Simulation summary

[GGA-PBEsol] BiSbTe3 in R3m: E_f = 0.00 eV/atom
[mBJ] SeTeZn2 in P-4m2, no. 115, under biaxial strain of -0.5% in the (100) plane: calculated energy gap = 2.15 eV [measured: unstrained ZnSe0.5Te0.5 (alloy, F-43m): band gap 2.3 eV]
[PET-OMAD-S (machine-learned potential)] Al2BP3 in C2221, no. 20, C2 configuration: E_f = -0.39 eV/atom
[GGA-PBEsol] PPtSiZr in P4/nmm, no. 129: V/N = 15.9 Å^3/atom
[BLYP] O6Si2Sn in C222, no. 21, at 4 GPa: V/N = 15.9 Å^3/atom
[GGA-PBE] Li8O6V in R-3, no. 148, under biaxial strain of +1% in the (0001) plane: strain along the (0001) plane normal = -0.638 %
[DFT-LDA] Cu3PS4 in Pm, -1.6% biaxial strain in the (001) plane: average DOS within approximately ±0.2 eV of the Fermi level = 0.349 states/eV per atom, E_strained − E_unstrained = 5.176 meV/atom, average in-plane normal stress (+ tensile, − compressive) = -3.133 GPa
[rev-vdW-DF2] rock-salt SnS in Fm-3m: E_f = -0.56 eV/atom [measured: SnS (Pnma): formation enthalpy -105 kJ/mol]
[revTPSS] HfMg2O6Zr in P4/mmm, no. 123: hole effective mass mh* harmonically averaged over directions = 1.604 m0
[MACE-MPA-0 (machine-learned potential)] Al7CoCu4Ir4 in Cmm2, no. 35, -2.25% biaxial strain parallel to (100), zero out-of-plane strain: E_strained − E_unstrained = 19.26 meV/atom, average in-plane normal stress (+ tensile, − compressive) = -10.82 GPa
[GGA-PBE] Ni2BiBr in P-4m2: V/N = 22.4 Å^3/atom
[MACE-MPA-0 (machine-learned potential)] GeMgO4Zn in Imma, no. 74, +2% axial strain in the [100] direction: V/N = 11.1 Å^3/atom
[revPBE] CuGaSeTe in I212121, no. 24, under biaxial strain of +2% in the (001) plane: V/N = 27.0 Å^3/atom
[GGA-PBE] HfN5V2Zr2 in R-3m, no. 166, under biaxial strain of +3% in the (11-20) plane: calculated energy gap = 0.00 eV
[GGA-PBEsol] Zr2GeSiO8 in I-4: E_f = -2.91 eV/atom
[WC] MoP in P-6m2, -1.6% biaxial strain in the (0001) plane: average DOS within approximately ±0.2 eV of the Fermi level = 0.358 states/eV per atom, mean magnitude of the group velocity on the Fermi surface = 6.670 10⁵ m/s, E_strained − E_unstrained = 8.721 meV/atom, average in-plane normal stress (+ tensile, − compressive) = -6.421 GPa
[HSE03] SnGeSeTe in Pmc21, -2% biaxial strain in the (100) plane: calculated energy gap = 0.65 eV
[GGA-PBEsol] AlC in P63/mmc, no. 194: E_f = 0.47 eV/atom
[GGA-PBE] Hf2O6PbSr in Pmm2, no. 25: unit-cell parameter a = 4.148 Å, cell length b = 8.319 Å, unit-cell edge length c = 4.213 Å, calculated density = 8.543 g cm⁻³, mean nearest-neighbour distance = 2.166 Å, shortest Pb–neighbor distance in the first coordination shell = 2.537 Å
[DFT-LDA] SiV in Fm-3m, no. 225: calculated density = 4.771 g cm⁻³, mean nearest-neighbour distance = 2.396 Å, unit-cell parameter a = 4.792 Å, average nearest-neighbor distance at the 6-coordinate Si site = 2.396 Å
[MACE-MPA-0 (machine-learned potential)] CaO4Sr in I422, no. 97: V/N = 13.1 Å^3/atom
[r2SCAN meta-GGA] BaS in P63/mmc, no. 194, input structure: wurtzite (B4): energy relative to the rock-salt phase = 136.7 meV/atom
[SCAN] AlCNbTi in P-3m1, no. 164: calculated energy gap = 0.00 eV
[GGA-PBE] AgCuNiSn in F-43m, no. 216, under biaxial strain of +1.5% in the (001) plane: V/N = 15.5 Å^3/atom
[Stillinger-Weber (force field)] SSeZn2 in P-4m2, no. 115, -1.5% axial strain in the [100] direction (remark: without LO-TO splitting): ω_max(Γ) = 443 cm-1
[GGA-PBEsol] Cd2S3SeZn2 in P3m1, no. 156, under biaxial strain of -1.5% in the (0001) plane: V/N = 22.3 Å^3/atom
[PET-OMat-S (machine-learned potential)] Co3Pd in P4/mmm: V/N = 12.1 Å^3/atom
[GGA-PBEsol] CuIr in P63/mmc, no. 194: E_f = 0.14 eV/atom
[GGA-PBEsol] Ag6GaSb in Pmm2, no. 25: lowest zone-center optical phonon frequency (negative if imaginary) = 60.15 cm-1
[HSE06+D3(BJ)] InGaSe2, sheet: calculated direct band gap = 2.675 eV
[r2SCAN+rVV10] ClMgPV in P4/mmm, no. 123: net magnetic moment μ = 0.00 μ_B/atom
[GGA-PBEsol] Ba4Hf3ZrS12 in P-1: calculated energy gap = 1.05 eV